Relaxed structures from a DFT study of interstitial Zr at the 90° Shockley partial in Si (Fd-3m)

They can include metastable forms and reference structures, such as a clean host or a free molecule. Learned potentials proposed many of the starting structures, and made any amorphous part.

The defect in the dipole's cell (Si576Zr, charge +1, net moment 1 μB), relaxed in r2SCAN:
577
Lattice="18.8433 -18.9121 -0.0004 21.0148 18.9121 -0.0003 0 0 15.3992" pbc="T T T"
Si 16.464 -12.988 0.041
Si 23.087 -12.997 0.048
Si 18.678 -12.207 0.039
Si 25.26 -12.164 0.043
Si 11.951 -9.818 0.027
Si 18.637 -9.848 0.001
Si 25.227 -9.83 -0.001
Si 14.186 -9.031 -0.002
Si 7.476 -6.654 0.049
Si 9.706 -5.785 0.046
Si 30.843 3.482 0.021
Si 30.779 5.867 0.031
Si 32.998 6.708 0.037
Si 26.26 9.058 0.006
Si 21.786 9.847 -0.002
Si 28.499 9.86 0.031
Si 15.162 12.176 0.026
Si 21.754 12.208 0.032
Si 17.337 13.003 0.031
Si 23.969 12.993 0.044
Si 21.013 -16.156 0.095
Si 16.568 -15.347 0.076
Si 9.695 -3.37 0.068
Si 5.067 -2.752 0.104
Si 31.738 -2.81 0.051
Si 35.372 2.766 0.081
Si 8.651 2.894 0.131
Si 4.346 3.563 0.1
Si 17.241 15.357 0.073
Si 23.871 15.353 0.083
Si 19.419 16.161 0.083
Si 25.994 -0.506 0.16
Si 31.465 -0.45 0.15
Si 37.949 -0.393 0.167
Si 2.485 0.399 0.181
Si 35.69 0.407 0.204
Si 4.741 -0.396 0.255
Si 9.093 0.616 0.534
Si 11.362 0.628 1.43
Si 28.007 -0.702 1.486
Si 15.739 -0.397 1.702
Si 13.145 -3.472 1.83
Si 28.533 -2.947 1.842
Si 15.444 -2.742 1.831
Si 22.353 -0.403 1.816
Si 18 0.393 1.774
Si 24.585 0.379 1.806
Si 18.282 2.741 1.829
Si 24.98 2.711 1.848
Si 11.779 2.909 1.79
Si 27.303 3.433 1.83
Si 20.517 3.546 1.85
Si 13.993 3.597 1.81
Si 14.055 5.935 1.849
Si 21.932 -9.87 1.927
Si 15.297 -9.836 1.929
Si 28.519 -9.8 1.875
Si 17.528 -9.058 1.922
Si 24.125 -9.076 1.922
Si 30.726 -6.784 1.865
Si 17.552 -6.696 1.885
Si 24.122 -6.745 1.892
Si 26.324 -6.013 1.884
Si 13.084 -5.852 1.882
Si 19.782 -5.912 1.883
Si 32.892 -5.944 1.935
Si 26.353 -3.704 1.861
Si 19.88 -3.553 1.852
Si 22.11 -2.755 1.853
Si 27.36 5.831 1.88
Si 20.632 5.905 1.876
Si 29.611 6.632 1.949
Si 16.26 6.705 1.87
Si 22.866 6.693 1.887
Si 9.688 6.796 1.867
Si 16.279 9.05 1.903
Si 22.9 9.058 1.918
Si 11.9 9.811 1.87
Si 25.131 9.844 1.933
Si 18.476 9.853 1.915
Si 18.438 12.208 1.95
Si 17.7 -16.147 2.009
Si 19.896 -15.358 2.011
Si 13.104 -13.005 1.972
Si 19.786 -13.005 1.97
Si 15.33 -12.206 1.962
Si 21.981 -12.218 1.967
Si 10.819 -9.02 1.955
Si 10.827 -6.617 1.96
Si 6.319 -5.888 1.979
Si 32.822 -3.598 1.976
Si 6.246 -3.516 2.016
Si 34.969 -2.752 1.997
Si 8.466 -2.65 2.029
Si 31.969 2.695 2.002
Si 5.443 2.764 2.035
Si 34.197 3.536 1.997
Si 7.572 3.656 2.044
Si 7.511 5.987 1.974
Si 29.614 9.037 1.955
Si 25.108 12.215 1.964
Si 20.637 13 1.961
Si 20.533 15.355 2
Si 22.731 16.146 2.014
Si 1.414 -0.405 2.097
Si 34.539 -0.413 2.113
Si 39.02 0.406 2.083
Si 32.211 0.334 2.233
Si 5.809 0.417 2.204
Si 8.089 -0.313 2.393
Si 12.375 -0.304 3.426
Si 27.787 0.333 3.579
Si 14.668 0.406 3.604
Si 12.023 -2.645 3.746
Si 19.055 -0.404 3.717
Si 21.299 0.405 3.74
Si 14.998 2.749 3.729
Si 10.778 3.757 3.74
Si 20.847 -9.063 3.848
Si 27.422 -9.075 3.812
Si 14.169 -9.05 3.849
Si 27.415 -6.761 3.804
Si 14.193 -6.669 3.812
Si 20.866 -6.707 3.815
Si 29.626 -6.059 3.779
Si 16.446 -5.906 3.805
Si 23.075 -5.911 3.812
Si 29.622 -3.754 3.754
Si 23.164 -3.557 3.785
Si 16.54 -3.543 3.764
Si 18.798 -2.757 3.772
Si 25.375 -2.771 3.765
Si 25.555 -0.406 3.756
Si 28.369 2.643 3.778
Si 21.609 2.753 3.768
Si 17.22 3.538 3.757
Si 23.877 3.542 3.768
Si 17.325 5.895 3.79
Si 23.977 5.903 3.806
Si 10.783 6.061 3.78
Si 13.001 6.741 3.778
Si 19.54 6.697 3.804
Si 26.235 6.659 3.809
Si 26.262 9.045 3.846
Si 13 9.062 3.795
Si 19.571 9.056 3.835
Si 15.192 9.85 3.824
Si 21.787 9.846 3.846
Si 21.013 -16.159 3.943
Si 16.561 -15.352 3.925
Si 16.46 -12.993 3.891
Si 23.085 -13.003 3.898
Si 18.675 -12.21 3.889
Si 25.258 -12.172 3.895
Si 18.634 -9.851 3.852
Si 11.93 -9.849 3.878
Si 25.222 -9.841 3.851
Si 7.476 -6.656 3.898
Si 9.705 -5.786 3.896
Si 9.695 -3.371 3.918
Si 31.747 -2.873 3.931
Si 35.363 2.76 3.93
Si 30.716 3.375 3.898
Si 4.345 3.559 3.95
Si 30.716 5.794 3.888
Si 32.95 6.663 3.891
Si 28.497 9.858 3.878
Si 15.153 12.19 3.854
Si 21.754 12.207 3.88
Si 17.333 13.005 3.875
Si 23.969 12.993 3.893
Si 17.231 15.358 3.916
Si 23.872 15.353 3.931
Si 19.41 16.159 3.926
Si 5.068 -2.752 3.952
Si 37.915 -0.398 3.99
Si 2.486 0.396 4.027
Si 35.639 0.397 4.02
Si 8.653 2.894 3.981
Si 4.742 -0.397 4.103
Si 31.249 -0.598 4.268
Si 9.097 0.616 4.384
Si 29.012 -0.639 5.268
Si 11.364 0.628 5.282
Si 15.734 -0.396 5.56
Si 17.992 0.395 5.636
Si 11.779 2.91 5.641
Si 28.522 -9.812 5.732
Si 30.728 -6.79 5.712
Si 17.549 -6.698 5.736
Si 24.152 -6.71 5.736
Si 13.082 -5.854 5.732
Si 19.779 -5.911 5.735
Si 26.357 -5.943 5.717
Si 19.877 -3.553 5.703
Si 26.407 -3.607 5.686
Si 13.143 -3.473 5.681
Si 28.619 -2.916 5.658
Si 22.107 -2.75 5.705
Si 15.442 -2.742 5.683
Si 22.337 -0.397 5.679
Si 24.564 0.411 5.676
Si 18.286 2.743 5.68
Si 24.954 2.748 5.702
Si 20.525 3.548 5.695
Si 27.257 3.49 5.698
Si 13.993 3.597 5.662
Si 14.055 5.936 5.699
Si 20.634 5.906 5.726
Si 27.337 5.866 5.743
Si 16.26 6.707 5.716
Si 22.867 6.697 5.734
Si 9.691 6.787 5.721
Si 16.278 9.053 5.745
Si 11.901 9.806 5.72
Si 13.097 -13.014 5.817
Si 19.79 -13 5.818
Si 15.323 -12.21 5.809
Si 21.987 -12.208 5.816
Si 21.944 -9.855 5.776
Si 15.294 -9.84 5.778
Si 17.524 -9.06 5.771
Si 24.139 -9.052 5.77
Si 10.815 -9.023 5.804
Si 10.825 -6.619 5.809
Si 32.907 -5.979 5.793
Si 6.318 -5.889 5.827
Si 32.845 -3.647 5.838
Si 31.963 2.664 5.842
Si 34.186 3.527 5.842
Si 7.512 5.983 5.825
Si 29.596 6.632 5.802
Si 29.611 9.036 5.804
Si 22.9 9.059 5.767
Si 25.134 9.837 5.777
Si 18.477 9.853 5.762
Si 18.437 12.208 5.794
Si 25.109 12.21 5.811
Si 20.636 13 5.807
Si 20.532 15.356 5.843
Si 17.702 -16.147 5.853
Si 19.899 -15.355 5.858
Si 6.246 -3.517 5.864
Si 34.978 -2.761 5.851
Si 8.466 -2.651 5.878
Si 1.403 -0.407 5.935
Si 39.004 0.403 5.91
Si 5.445 2.762 5.884
Si 7.572 3.653 5.893
Si 22.731 16.145 5.86
Si 34.605 -0.414 5.984
Si 32.319 0.317 6.116
Si 5.814 0.417 6.05
Si 8.091 -0.314 6.24
Si 12.374 -0.304 7.28
Si 28.036 0.313 7.279
Si 25.744 -0.408 7.491
Si 14.668 0.407 7.461
Si 27.418 -6.738 7.643
Si 29.636 -6.059 7.631
Si 29.644 -3.754 7.597
Si 16.54 -3.541 7.616
Si 23.19 -3.542 7.624
Si 18.798 -2.755 7.624
Si 25.411 -2.75 7.605
Si 12.022 -2.645 7.597
Si 19.057 -0.403 7.576
Si 21.302 0.408 7.605
Si 28.41 2.652 7.591
Si 14.999 2.751 7.58
Si 21.603 2.757 7.625
Si 17.222 3.542 7.606
Si 23.864 3.556 7.627
Si 10.777 3.754 7.593
Si 17.325 5.9 7.64
Si 10.783 6.057 7.635
Si 13 6.74 7.629
Si 13.001 9.06 7.646
Si 16.465 -12.988 7.737
Si 23.088 -12.998 7.746
Si 18.679 -12.204 7.736
Si 25.26 -12.167 7.743
Si 11.933 -9.845 7.726
Si 18.64 -9.845 7.7
Si 25.226 -9.834 7.698
Si 20.854 -9.055 7.696
Si 27.421 -9.058 7.656
Si 14.171 -9.046 7.698
Si 7.475 -6.653 7.747
Si 14.194 -6.667 7.662
Si 20.878 -6.698 7.661
Si 16.447 -5.904 7.655
Si 23.092 -5.898 7.656
Si 9.705 -5.785 7.745
Si 30.739 3.388 7.737
Si 30.728 5.803 7.73
Si 23.97 5.916 7.662
Si 19.542 6.696 7.655
Si 26.226 6.678 7.671
Si 32.958 6.67 7.737
Si 19.571 9.055 7.684
Si 26.258 9.057 7.704
Si 15.199 9.833 7.677
Si 21.787 9.847 7.695
Si 28.496 9.861 7.727
Si 15.168 12.165 7.709
Si 21.753 12.207 7.728
Si 17.341 12.998 7.725
Si 23.971 12.989 7.741
Si 21.016 -16.157 7.789
Si 16.569 -15.347 7.769
Si 9.694 -3.371 7.768
Si 31.78 -2.902 7.786
Si 5.067 -2.753 7.799
Si 37.953 -0.396 7.846
Si 35.374 2.761 7.77
Si 8.651 2.893 7.832
Si 4.348 3.562 7.797
Si 23.873 15.35 7.778
Si 17.246 15.351 7.764
Si 19.423 16.157 7.775
Si 4.744 -0.397 7.945
Si 2.49 0.398 7.862
Si 35.697 0.403 7.877
Si 31.363 -0.616 8.126
Si 9.091 0.615 8.235
Si 29.113 -0.653 9.086
Si 11.358 0.627 9.133
Si 15.741 -0.396 9.415
Si 24.701 0.413 9.428
Si 26.421 -3.59 9.537
Si 13.144 -3.471 9.53
Si 19.895 -3.545 9.547
Si 28.641 -2.914 9.507
Si 15.443 -2.74 9.533
Si 22.132 -2.743 9.546
Si 22.432 -0.395 9.498
Si 18.003 0.396 9.494
Si 18.284 2.745 9.533
Si 24.989 2.753 9.534
Si 11.779 2.907 9.492
Si 27.289 3.477 9.525
Si 13.992 3.599 9.512
Si 15.301 -9.832 9.625
Si 21.95 -9.849 9.624
Si 28.52 -9.8 9.578
Si 17.532 -9.053 9.62
Si 24.145 -9.045 9.618
Si 30.736 -6.789 9.565
Si 17.558 -6.691 9.583
Si 24.161 -6.703 9.584
Si 32.922 -5.997 9.643
Si 13.084 -5.851 9.581
Si 19.791 -5.904 9.581
Si 26.365 -5.931 9.566
Si 20.521 3.548 9.551
Si 14.054 5.938 9.551
Si 20.632 5.908 9.581
Si 27.356 5.86 9.584
Si 29.609 6.64 9.645
Si 16.26 6.706 9.57
Si 22.864 6.703 9.588
Si 9.688 6.796 9.569
Si 16.28 9.05 9.603
Si 22.897 9.065 9.621
Si 11.903 9.807 9.571
Si 25.132 9.841 9.634
Si 18.478 9.85 9.613
Si 18.442 12.203 9.645
Si 17.714 -16.141 9.698
Si 19.907 -15.349 9.706
Si 13.109 -13.004 9.663
Si 19.796 -12.995 9.666
Si 15.335 -12.202 9.656
Si 21.992 -12.202 9.664
Si 10.819 -9.018 9.652
Si 10.827 -6.615 9.658
Si 6.317 -5.886 9.677
Si 32.879 -3.671 9.686
Si 6.243 -3.515 9.714
Si 35.002 -2.765 9.699
Si 8.463 -2.65 9.728
Si 31.993 2.679 9.678
Si 5.441 2.764 9.735
Si 34.212 3.538 9.684
Si 7.57 3.656 9.743
Si 7.511 5.987 9.675
Si 29.615 9.042 9.65
Si 25.107 12.213 9.666
Si 20.641 12.997 9.658
Si 20.539 15.352 9.695
Si 22.736 16.145 9.709
Si 1.434 -0.404 9.78
Si 34.665 -0.412 9.831
Si 39.054 0.413 9.751
Si 5.803 0.416 9.901
Si 32.397 0.34 9.954
Si 8.083 -0.314 10.091
Si 12.369 -0.304 11.127
Si 28.117 0.32 11.058
Si 25.765 -0.441 11.302
Si 14.66 0.408 11.306
Si 29.665 -3.747 11.447
Si 12.021 -2.645 11.446
Si 19.105 -0.404 11.419
Si 21.381 0.4 11.438
Si 28.488 2.7 11.422
Si 14.997 2.751 11.43
Si 10.776 3.756 11.441
Si 18.644 -9.842 11.549
Si 25.228 -9.829 11.548
Si 20.857 -9.055 11.545
Si 14.18 -9.037 11.546
Si 27.422 -9.048 11.506
Si 14.201 -6.659 11.51
Si 20.879 -6.7 11.51
Si 27.421 -6.726 11.496
Si 29.641 -6.053 11.482
Si 16.454 -5.899 11.503
Si 23.093 -5.905 11.506
Si 23.186 -3.554 11.472
Si 16.549 -3.536 11.462
Si 18.812 -2.753 11.468
Si 25.403 -2.765 11.464
Si 21.619 2.754 11.472
Si 17.219 3.543 11.458
Si 23.879 3.548 11.455
Si 17.323 5.899 11.493
Si 23.976 5.91 11.509
Si 10.782 6.061 11.481
Si 12.998 6.745 11.481
Si 19.538 6.7 11.506
Si 26.236 6.661 11.513
Si 12.999 9.068 11.502
Si 19.57 9.058 11.538
Si 15.198 9.837 11.534
Si 21.013 -16.155 11.642
Si 16.586 -15.338 11.617
Si 16.475 -12.98 11.585
Si 23.088 -12.996 11.597
Si 18.687 -12.199 11.585
Si 25.26 -12.163 11.593
Si 11.943 -9.83 11.574
Si 7.474 -6.651 11.597
Si 9.705 -5.784 11.594
Si 9.693 -3.37 11.618
Si 31.814 -2.916 11.618
Si 35.397 2.772 11.614
Si 30.798 3.426 11.58
Si 4.346 3.564 11.649
Si 30.751 5.83 11.573
Si 32.979 6.689 11.584
Si 26.264 9.05 11.556
Si 21.786 9.849 11.55
Si 28.499 9.864 11.575
Si 15.168 12.17 11.573
Si 21.753 12.209 11.583
Si 17.346 12.994 11.576
Si 23.969 12.994 11.594
Si 17.253 15.343 11.617
Si 23.871 15.355 11.632
Si 19.429 16.156 11.625
Si 5.066 -2.751 11.652
Si 38.01 -0.392 11.678
Si 2.482 0.399 11.727
Si 35.787 0.423 11.693
Si 8.65 2.894 11.681
Si 4.739 -0.396 11.804
Si 31.459 -0.619 11.92
Si 9.089 0.616 12.084
Si 29.296 -0.675 12.962
Si 11.356 0.628 12.981
Si 15.742 -0.395 13.25
Si 24.678 0.346 13.336
Si 18.005 0.395 13.32
Si 11.777 2.909 13.34
Si 28.521 -9.8 13.425
Si 30.727 -6.769 13.428
Si 17.557 -6.691 13.433
Si 24.165 -6.695 13.437
Si 19.789 -5.911 13.431
Si 26.37 -5.909 13.418
Si 13.088 -5.848 13.43
Si 19.885 -3.553 13.398
Si 26.422 -3.562 13.406
Si 13.146 -3.47 13.378
Si 28.656 -2.902 13.358
Si 22.128 -2.782 13.405
Si 15.446 -2.74 13.379
Si 22.415 -0.437 13.385
Zr 27.166 0.931 13.43
Si 18.288 2.744 13.377
Si 24.934 2.768 13.396
Si 20.527 3.548 13.395
Si 27.341 3.545 13.377
Si 13.99 3.598 13.361
Si 14.053 5.936 13.4
Si 20.632 5.907 13.426
Si 16.258 6.707 13.422
Si 22.867 6.693 13.438
Si 9.689 6.796 13.417
Si 11.899 9.822 13.426
Si 13.126 -12.985 13.512
Si 19.794 -12.995 13.518
Si 15.347 -12.192 13.505
Si 21.991 -12.202 13.516
Si 15.306 -9.825 13.475
Si 21.95 -9.848 13.476
Si 17.535 -9.052 13.469
Si 10.827 -9.011 13.502
Si 24.147 -9.04 13.469
Si 10.829 -6.61 13.507
Si 32.914 -5.977 13.504
Si 6.318 -5.888 13.528
Si 34.999 -2.768 13.544
Si 32.036 2.707 13.512
Si 34.24 3.561 13.53
Si 27.371 5.917 13.463
Si 7.511 5.987 13.524
Si 29.641 6.657 13.498
Si 16.279 9.051 13.456
Si 22.9 9.058 13.47
Si 29.62 9.056 13.5
Si 25.132 9.84 13.482
Si 18.476 9.853 13.467
Si 18.44 12.207 13.502
Si 25.108 12.213 13.513
Si 20.638 13.001 13.512
Si 17.705 -16.142 13.557
Si 19.902 -15.351 13.56
Si 32.857 -3.644 13.559
Si 6.244 -3.516 13.566
Si 8.464 -2.65 13.578
Si 1.415 -0.403 13.648
Si 34.776 -0.404 13.623
Si 39.023 0.409 13.632
Si 5.442 2.764 13.585
Si 7.571 3.656 13.593
Si 20.535 15.357 13.551
Si 22.733 16.149 13.564
Si 32.575 0.387 13.689
Si 5.806 0.417 13.754
Si 8.085 -0.314 13.942
Si 12.374 -0.304 14.974
Si 29.241 0.316 15.22
Si 14.668 0.406 15.151
Si 27.416 -6.728 15.345
Si 29.63 -6.02 15.345
Si 29.619 -3.702 15.335
Si 23.179 -3.567 15.339
Si 16.546 -3.538 15.311
Si 18.805 -2.757 15.318
Si 25.387 -2.779 15.348
Si 12.023 -2.645 15.295
Si 19.07 -0.406 15.252
Si 21.322 0.403 15.287
Si 14.999 2.75 15.276
Si 28.595 2.662 15.344
Si 21.602 2.753 15.322
Si 17.222 3.54 15.304
Si 23.865 3.529 15.349
Si 10.776 3.757 15.291
Si 17.325 5.897 15.341
Si 10.782 6.061 15.33
Si 12.999 6.742 15.328
Si 13 9.063 15.347
Si 20.85 -9.063 15.396
Si 27.424 -9.05 15.351
Si 14.202 -6.655 15.361
Si 20.871 -6.707 15.362
Si 16.454 -5.898 15.353
Si 23.083 -5.916 15.361
Si 23.973 5.897 15.358
Si 19.54 6.697 15.354
Si 26.223 6.673 15.391
Si 19.571 9.056 15.387
Si 15.195 9.841 15.385
